DFT results

Compound; Symmetry; System; Method; Remark; Conduction band minimum below the vacuum level [eV]
K6MgO4(21-30) surface; P6_3mc; K-terminated, with K (out of KMgO), K, half a layer of O, half a layer of O, 2 K, half a layer of O, MgO (out of KMgO) and K beneath, from the bulk band edges; DFT-HSE06; The ionisation energy lies outside the usual range, so it may be wrong; -0.92
magnesium scandium sulfide thiospinel(111) surface; -; terminated by half a layer of Sc, with Mg beneath, from the bulk band edges; DFT-HSE06; -; 3.27
barium diselenide (BaSe2); C2/c; (10-1) face, Se-terminated, with Ba beneath, from the bulk band edges; DFT-HSE06; -; 3.70
Sc3SbO7(011) surface; C222_1; terminated by 3 O, with O beneath, from the bulk band edges; DFT-HSE06; -; 2.67